Compound	System	Functional	Remark	Arrhenius Ea for molecular desorption at 400 °C [eV]	log₁₀ of the Arrhenius prefactor for desorption of the intact molecule, in s⁻¹, at 400 °C	log10[k_des,mol (s⁻¹)] at 250 °C	log10[k_des,mol (s⁻¹)] at 400 °C	log10[k_des,mol (s⁻¹)] at 550 °C
a-SiO2 with an OH site density of 4.1 sites/nm²	MoO2Cl2 adsorbed on a full inhibitor layer of acetic acid (bound by AcOH + OH* → C2H3O2* + H2O; 3.4 per nm²), less one molecule per cell,, 1.45 nm² surface unit cell	transition-state theory on r²SCAN+rVV10	not checked against measurements; one patch of a glass that a learned potential made; the slab has a lower form; with estimated vibrations	0.83	17.6	9.6	11.4	12.5